## Hf2FeCoPt2Al2 [#115]
DFT-r2SCAN results
Vzz at the Hf nucleus: -2.57 ×10²¹ V/m²
electric field gradient asymmetry η at the hafnium nucleus: 0.78
Hf quadrupolar coupling constant CQ (absolute value): 209 MHz
highest ν_NQR(Hf): 41.9 MHz
electric field gradient asymmetry η at the cobalt nucleus: 0.84

## TlAuPaTe4 [#11]
r2SCAN+rVV10 results
Vzz at the Au nucleus: -18.0 ×10²¹ V/m²
electric field gradient asymmetry η at the gold nucleus: 0.77
Au quadrupolar coupling constant CQ (absolute value): 238 MHz
highest ν_NQR(Au): 130 MHz

## MgOsF6 [#148]
DFT-r2SCAN results
Vzz at the Os nucleus: 45.4 ×10²¹ V/m²
electric field gradient asymmetry η at the osmium nucleus: 0.14

## Ba2AuZrTe5 [#36]
r2SCAN+rVV10 results
Vzz at the Au nucleus: -3.02 ×10²¹ V/m²
electric field gradient asymmetry η at the gold nucleus: 0.07
Au quadrupolar coupling constant CQ (absolute value): 40.0 MHz
highest ν_NQR(Au): 20.0 MHz

## Pd9PtIn2 [#123]
DFT-r2SCAN results
Vzz at the Pt nucleus: -7.46 ×10²¹ V/m²
electric field gradient asymmetry η at the platinum nucleus: 0.00

## FeRh9Pt2 [#123]
DFT-r2SCAN results
Vzz at the Pt nucleus: 0.70 ×10²¹ V/m²
electric field gradient asymmetry η at the platinum nucleus: 0.00

## BaSrIrGe [R3m]
r2SCAN+rVV10 results
Vzz at the Ir nucleus: 29.0 ×10²¹ V/m²
electric field gradient asymmetry η at the iridium nucleus: 0.00
Ir quadrupolar coupling constant CQ (absolute value): 573 MHz
highest ν_NQR(Ir): 286 MHz

## Mg4PtBi [#15]
DFT-r2SCAN results
Vzz at the Pt nucleus: -30.0 ×10²¹ V/m²
electric field gradient asymmetry η at the platinum nucleus: 0.25

## Sc5Au2In4 [#55]
DFT-r2SCAN results
Vzz at the Au nucleus: 15.2 ×10²¹ V/m²
electric field gradient asymmetry η at the gold nucleus: 0.21
Au quadrupolar coupling constant CQ (absolute value): 200 MHz
highest ν_NQR(Au): 101 MHz

## BaIrIn5 [#123]
DFT-r2SCAN results
Vzz at the Ir nucleus: -1.59 ×10²¹ V/m²
electric field gradient asymmetry η at the iridium nucleus: 0.00

## ScZrAu [Pnma]
DFT-r2SCAN results
Vzz at the Au nucleus: 9.30 ×10²¹ V/m²
electric field gradient asymmetry η at the gold nucleus: 0.89
Au quadrupolar coupling constant CQ (absolute value): 123 MHz
highest ν_NQR(Au): 69.1 MHz

## IrZnIn2 [P63/mmc]
DFT-r2SCAN results
Vzz at the Ir nucleus: 3.96 ×10²¹ V/m²
electric field gradient asymmetry η at the iridium nucleus: 0.00
Ir quadrupolar coupling constant CQ (absolute value): 78.2 MHz
highest ν_NQR(Ir): 39.1 MHz